| formula | space group | system | theory | result |
|---|---|---|---|---|
| HfZrN2 | P4/mmm | +0.8% biaxial strain in the (001) plane | LDA | density of states within about 0.2 eV of the Fermi energy 0.312 states/eV per atom; avg. Fermi velocity v_F 10.04 10⁵ m/s |
| Zr2SSe3 | P3m1 | - | rev-vdW-DF2 | unit-cell parameter a 3.741 Å; cell length c 12.16 Å; ρ_calc 5.084 g cm⁻³; mean nearest-neighbor separation 2.652 Å |
| MoPtNiAl3 | Amm2 | - | r2SCAN | density of states within about 0.2 eV of the Fermi energy 0.521 states/eV per atom |
| lutetium tantalate (LuTaO4) | P21 | - | MACE-MPA-0 (machine-learned potential) | ΔH_f -3.42 eV atom⁻¹ |